Computed values

Formula; Case; Method; Remark; Result
amorphous oxide of In and Zn in the atomic ratio 5:1; "O atom (bonded to 3 In and 1 Zn; 3.26 Å from the defect) at an O vacancy (charge +2; the missing O was bonded to 4 In; nearest metals In at 2.3 Å, In at 2.7 Å, In at 2.7 Å, In at 2.9 Å and In at 3.5 Å)"; r²SCAN; "such values missed their lab check; a learned potential made the glass; includes a lasting rearrangement of the glass"; "¹⁷O quadrupolar coupling constant C_Q -2.91 MHz; electric-field-gradient (EFG) asymmetry η 0.73"
amorphous Ga-Zn oxide (Ga:Zn = 5:1); "O atom (bonded to 3 Ga; 3.92 Å from the defect) at interstitial H (charge +1; as a hydroxyl; nearest metals Ga at 2.4 Å, Ga at 2.4 Å, Ga at 2.8 Å, Ga at 3.0 Å and Ga at 3.1 Å)"; LAK on r²SCAN geometries; "such values missed their lab check; a learned potential made the glass"; ¹⁷O quadrupolar coupling constant C_Q 5.16 MHz
amorphous oxide of In and Zn in the atomic ratio 2:1; O atom (bonded to 2 In and 2 Zn at 1.92 to 2.21 Å), no defects, quench #3; r²SCAN with semicore states; "such values missed their lab check; a learned potential made the glass"; ¹⁷O quadrupolar coupling constant C_Q 1.60 MHz
amorphous In-Ga-Zn-O (In:Ga:Zn = 2:1:1); "O atom (bonded to 2 In, 1 Ga and 1 Zn; 2.77 Å from the defect) at an O vacancy with one H 2.1 Å away (charge -1; as H on metal; the missing O was bonded to 2 Ga and 1 Zn; the metals nearest to the vacant site are Ga at 1.6 Å, Zn at 1.9 Å, Ga at 1.9 Å, Ga at 2.7 Å and Zn at 3.4 Å)"; HSE06 on r²SCAN geometries; "such values missed their lab check; a learned potential made the glass; it may ionize in a larger cell; metals trap two of the electrons, and in HSE06 such forms are almost never as stable as charge +1"; ¹⁷O quadrupolar coupling constant C_Q 3.49 MHz
amorphous In-Ga-Zn-O (In:Ga:Zn = 4:2:3); "O atom (neighbours Ga at 1.87 Å (which has 4 O), In at 2.13 Å (4 O), In at 2.28 Å (6 O), In at 2.40 Å (6 O); H at 2.15 Å; 2.15 Å from the defect) at an O vacancy with one H 2.2 Å away (charge -1; as H on metal; the missing O was bonded to 2 In and 2 Ga; the metals nearest to the vacant site are In at 1.5 Å, Zn at 1.7 Å, In at 2.3 Å, Ga at 2.8 Å and Ga at 3.7 Å)"; HSE06 on r²SCAN geometries; "such values missed their lab check; a learned potential made the glass; metals trap two of the electrons, and in HSE06 such forms are almost never as stable as charge +1"; "¹⁷O quadrupolar coupling constant C_Q 3.65 MHz; electric-field-gradient (EFG) asymmetry η 0.83"
amorphous In-Ga-Zn oxide (In:Ga:Zn = 2:3:1); "O atom (bonded to 3 In; 3.59 Å from the defect) at an O vacancy with one H 2.9 Å away (charge -1; as H on metal; the missing O was bonded to 1 In and 2 Ga; the metals nearest to the vacant site are Ga at 1.4 Å, Ga at 1.6 Å, In at 2.2 Å, Ga at 2.8 Å and Ga at 3.5 Å)"; HSE06 on r²SCAN geometries; "such values missed their lab check; a learned potential made the glass; metals trap two of the electrons, and in HSE06 such forms are almost never as stable as charge +1"; ¹⁷O quadrupolar coupling constant C_Q 3.88 MHz
amorphous In-Ga-Zn-O (In:Ga:Zn = 5:1:3); "O atom (bonded to 2 In and 1 Ga; 2.98 Å from the defect) at an O vacancy holding one H (charge +1; as H on metal; the missing O was bonded to 3 In and 1 Zn; nearest metals Zn at 1.9 Å, In at 2.1 Å, In at 2.2 Å, In at 2.8 Å and Zn at 3.0 Å)"; r²SCAN; "such values missed their lab check; a learned potential made the glass"; "¹⁷O quadrupolar coupling constant C_Q 6.05 MHz; electric-field-gradient (EFG) asymmetry η 0.49"
amorphous oxide of In and Zn in the atomic ratio 1:5; O atom (bonded to 1 In and 4 Zn at 2.02 to 2.28 Å), no defects, quench #5; r²SCAN with semicore states; "such values missed their lab check; a learned potential made the glass; the sign means little, as η is near 1"; ¹⁷O quadrupolar coupling constant C_Q -1.54 MHz
amorphous oxide of Ga and Zn in the atomic ratio 1:5; "O atom (bonded to 4 Zn; 2.90 Å from the defect) at interstitial H (charge -1; as H on metal; nearest metals Zn at 1.7 Å, Ga at 1.8 Å, Zn at 2.2 Å, Zn at 3.0 Å and Zn at 3.1 Å)"; LAK on r²SCAN geometries; "such values missed their lab check; a learned potential made the glass; usually not the lowest form at this charge"; ¹⁷O quadrupolar coupling constant C_Q 1.17 MHz
amorphous In-Ga-Zn-O (In:Ga:Zn = 1:3:6); "O atom (bonded to 1 In, 1 Ga and 1 Zn; 3.83 Å from the defect) at an O vacancy holding one H (charge -1; as H on metal; the missing O was bonded to 3 In and 1 Zn; nearest metals In at 2.1 Å, Zn at 2.3 Å, In at 2.4 Å, In at 2.4 Å and In at 3.1 Å)"; HSE06 on r²SCAN geometries; "such values missed their lab check; a learned potential made the glass; it may ionize in a larger cell; metals trap two of the electrons, and in HSE06 such forms are almost never as stable as charge +1"; ¹⁷O quadrupolar coupling constant C_Q 4.98 MHz
amorphous In-Ga-Zn-O (In:Ga:Zn = 2:1:2); "O atom (bonded to 3 In and 1 Zn; 3.71 Å from the defect) at an O vacancy holding two H (charge 0; as two H on metals; the missing O was bonded to 3 In and 1 Zn; nearest metals In at 2.0 Å, Zn at 2.1 Å, In at 2.2 Å, In at 2.3 Å and Zn at 3.6 Å)"; HSE06 on r²SCAN geometries; "such values missed their lab check; a learned potential made the glass"; ¹⁷O quadrupolar coupling constant C_Q 2.22 MHz
amorphous Ga-Zn oxide (Ga:Zn = 2:1); "O atom (bonded to 2 Ga and 1 Zn; 3.73 Å from the defect) at an O vacancy holding two H (charge +2; as one H on metal and a hydroxyl; the missing O was bonded to 2 Ga and 1 Zn; nearest metals Zn at 1.7 Å, Ga at 1.8 Å, Ga at 3.1 Å, Ga at 3.3 Å and Ga at 3.3 Å)"; r²SCAN; "such values missed their lab check; a learned potential made the glass; includes a lasting rearrangement of the glass"; "¹⁷O quadrupolar coupling constant C_Q 5.01 MHz; electric-field-gradient (EFG) asymmetry η 0.27"